Computed values

formula, system, functional, remark, shortest bond length Hf-O [Å], longest bond length Hf-O [Å], bond length Hf-C (to the adsorbate) [Å]
hydroxylated monoclinic HfO2 (001) facet with 7.6 μ-OH groups per nm², "surface Hf atom (bonded to 6 O, and to C of the adsorbate; 1.2 Å below the adsorbate-free surface's top heavy atom) beside intact adsorbed HfCp(NMe2)3, coverage 0.95 per nm²", r²SCAN+rVV10, "partly dissociated, with a bond stretched by over 18%; at best metastable, as a reacted form is lower", 1.97, 2.20, 2.78